Simulation summary

| Compound | Space group | Case | Theory | Remark | Formation energy with Fermi level in mid gap [eV] | Most stable charge with Fermi level in mid gap [e] | Formation energy with Fermi level at valence band top (charge +1) [eV] | Formation energy with Fermi level at valence band top (charge 0) [eV] | Formation energy with Fermi level at valence band top (charge -1) [eV] |
|---|---|---|---|---|---|---|---|---|---|
| ordered Mg₀.₅Zn₀.₅Se | P4̄m2, no. 115 | Nᵢ defect, atomically ordered alloy, each species in equilibrium with its pure elemental phase | HSE06 hybrid DFT | a lower state may be missing; not checked against measurements | 3.54 | 0.00 | 2.53 | 3.54 | 5.08 |